DFT results

| Formula | Symmetry | System | Functional | Remark | Surface formation energy [J/m²] |
|---|---|---|---|---|---|
| stannite copper cadmium germanium sulfide | - | (100) face, film 8.2 angstroms in thickness | r2SCAN | - | 0.90 |
| CaNi2Cu4 | I4/mmm | (101) surface, 7.6 Å film | PBEsol | - | 1.81 |
| tetragonal NaAcPb2S4 | I4/mmm, No. 139 | (100) face, film 11.8 angstroms in thickness | PBEsol | - | 0.34 |
| NaCl-type plutonium monobismuthide | - | (110) face, film 13.4 angstroms in thickness | PBEsol+SOC | not the ground state | 1.03 |
| SrZnGa | Imm2 | (100) surface, 9.2 Å film | HISS | doubtful: it includes the strain energy of another functional's geometry | 0.90 |
| ZrGa2Al3 | C2/c | (001) surface, 15.6 Å film | LDA | doubtful: it includes the strain energy of another functional's geometry | 1.03 |
| Pu3Ga | Pm-3m | (311) surface, 6.7 Å film | LDA | not the ground state | 1.66 |
| rhombohedral AlNbC2 | R-3m, No. 166 | (11-20) face, film 4.7 angstroms in thickness | mBEEF | doubtful: it includes the strain energy of another functional's geometry | 2.86 |
| Ti2Mo2Ru | I4/mmm | (110) surface, 6.5 Å film | r2SCAN | - | 2.76 |
| TaMoO4 | I41md | (100) surface, 10.3 Å film | PET-OMat-S (machine-learned potential) | - | 1.06 |
| orthorhombic RhPtGe2 | Pmn21, No. 31 | (010) face, film 16.6 angstroms in thickness | LDA | doubtful: it includes the strain energy of another functional's geometry | 2.26 |
| orthorhombic ScGa2N3 | Cmc21, No. 36 | (110) face, film 9.7 angstroms in thickness | r2SCAN | - | 1.58 |
| rhombohedral Ag6Al | R-3, No. 148 | (0001) face, film 7.0 angstroms in thickness | HSE06 | doubtful: it includes the strain energy of another functional's geometry | 0.83 |
| BiF3 | Cmcm | (110) surface, 13.7 Å film | PBEsol | - | 0.37 |
| monoclinic Sc2Cu2Zn3 | C2/m, No. 12 | (100) face, film 8.3 angstroms in thickness | HSE06 | doubtful: it includes the strain energy of another functional's geometry | 1.39 |
| rock-salt neptunium arsenide | - | (001) face, film 11.4 angstroms in thickness | optPBE-vdW | - | 0.96 |